Simulation summary

- wurtzite GaN (P63mc), Al on Ga's site, with the pure elements as reservoirs: rev-vdW-DF2 with HSE06 band edges (remark: not checked against measurements) defect formation energy with E_F halfway between the VBM and CBM -1.92 eV, thermodynamically stable charge state at E_F = E_VBM + E_g/2 0.00 e
- Si2CN4 (Aea2), interstitial As, with the pure elements as reservoirs: r2SCAN with HSE06 band edges (remark: a lower state may be missing; not checked against measurements) defect formation energy with E_F halfway between the VBM and CBM 3.76 eV, thermodynamically stable charge state at E_F = E_VBM + E_g/2 0.00 e
- CuAu-ordered GaAlAs2 (P-4m2), In on Ga's site, an ordered alloy, with the pure elements as reservoirs: r2SCAN with HSE06 band edges (remark: not checked against measurements) defect formation energy with E_F halfway between the VBM and CBM 0.24 eV, thermodynamically stable charge state at E_F = E_VBM + E_g/2 0.00 e
- 2H-WSe2, Cd_{W} center, with the pure elements as reservoirs: hybrid DFT (HSE06) (remark: a hybrid suits this metal reservoir poorly; not checked against measurements) defect formation energy with E_F halfway between the VBM and CBM 4.62 eV, thermodynamically stable charge state at E_F = E_VBM + E_g/2 -1 e, charge-state 0 formation energy (E_F at the VB maximum) 4.97 eV, charge-state -1 formation energy (E_F at the VB maximum) 5.37 eV, charge-state -2 formation energy (E_F at the VB maximum) 6.58 eV